| compound | space group | system | method | result |
|---|---|---|---|---|
| Li3Zn2SbO6 | C2/m | holes | HSE06+SOC | Seebeck coefficient (1e+18 cm⁻³ doping, 600 K) 832 μV/K; Seebeck coefficient (1e+19 cm⁻³ doping, 600 K) 633 μV/K; Seebeck coefficient (1e+20 cm⁻³ doping, 600 K) 436 μV/K; Seebeck coefficient (1e+21 cm⁻³ doping, 600 K) 247 μV/K |
| C₂Li₂O₄ | No. 14 | p-type carriers | r2SCAN+SOC | Seebeck coefficient (1e+18 cm⁻³ doping, 600 K) 849 μV/K; Seebeck coefficient (1e+19 cm⁻³ doping, 600 K) 651 μV/K; Seebeck coefficient (1e+20 cm⁻³ doping, 600 K) 452 μV/K; Seebeck coefficient (1e+21 cm⁻³ doping, 600 K) 252 μV/K |
| BeCu₂Se₄Sn | No. 82 | p-type carriers | HSE06+SOC | Seebeck coefficient (1e+18 cm⁻³ doping, 600 K) 631 μV/K; Seebeck coefficient (1e+19 cm⁻³ doping, 600 K) 434 μV/K; Seebeck coefficient (1e+20 cm⁻³ doping, 600 K) 247 μV/K; Seebeck coefficient (1e+21 cm⁻³ doping, 600 K) 109 μV/K |
| Ruddlesden-Popper Ba2PbO4 | I4/mmm | electrons | HSE06+SOC | Seebeck coefficient (1e+18 cm⁻³ doping, 600 K) -476 μV/K; Seebeck coefficient (1e+19 cm⁻³ doping, 600 K) -281 μV/K; Seebeck coefficient (1e+20 cm⁻³ doping, 600 K) -114 μV/K |